Simulation summary

Q: What does r2SCAN+rVV10 on rescaled r2SCAN geometries give for one O atom captured by the Al monovacancy in cobalt aluminide (space group Pm-3m, cubic) (O with 1 Co and 4 Al neighbors, one Co having left its site to become an antisite on the Al sublattice, including vacancy formation, O and Al chemical potentials from gaseous O<sub>2</sub> and pure Al) (remark: not checked against measurements; run without spin, though r2SCAN would give the crystal moments; run without spin, though it lies lower with spin)?
A: The solution energy without ZPE correction is 1.40 eV and the dissolution energy with r2SCAN zero-point correction is 1.43 eV.

Task: estimate the rev-vdW-DF2 on r2SCAN+rVV10 geometries result for one HF molecule in SiBCN glass (H atomic fraction 8%, model stoichiometry Si<sub>28</sub>B<sub>24</sub>N<sub>54</sub>C<sub>8</sub>H<sub>10</sub>) (min.-energy site, 1 cell, d(center–nearest atom) = 2.56 Å in pristine glass, min. contact d(H···N) = 1.70 Å) (remark: not checked against measurements; the glass is a bond-switching model; for the intact gas, which may also react with the glass).
Answer: solution energy (relative to the free gas, negative if bound) -0.72 eV